1. Ge(100)-(2×1) with two H atoms per dimer, one at each end, Si atom (in C4H13N2Si; bonded to H and 2 N, and to Ge of the surface) of the adsorbed product of the step Ge-H* + SiH(NMe2)3 → Ge-SiH(NMe2)2* + HNMe2, adsorbate coverage of 0.78 per nm²: PBEsol ΔSCF on r2SCAN+rVV10 geometries (remark: not checked against measurements; the product may have lower forms) Si 2p3/2 core-level binding energy shift relative to Si bonded to H and 3 N in SiH(NMe2)3 vapor -1.15 eV
2. bare Cu2O(111), Si atom (in C8H21N2Si; bonded to H and 2 N, and to O and Cu of the surface) of reacted SiH2(NEt2)2 (split into C8H21N2Si (on Cu and O) and H (on Cu)), coverage 0.81 per nm²: r2SCAN ΔSCF on r2SCAN+rVV10 geometries (remark: not checked against measurements; another termination may be more stable; the surface is metastable, as it has a lower form; includes a rearrangement of the slab; other products may be lower) Si 2p3/2 chemical shift relative to Si bonded to 2 H and 2 N in gaseous bis(diethylamino)silane 0.74 eV, initial-state part of the Si 2p3/2 shift (relative to Si bonded to 2 H and 2 N in gaseous SiH2(NEt2)2) 2.43 eV, final-state (screening) part of the Si 2p3/2 shift (relative to Si bonded to 2 H and 2 N in gaseous SiH2(NEt2)2) -1.69 eV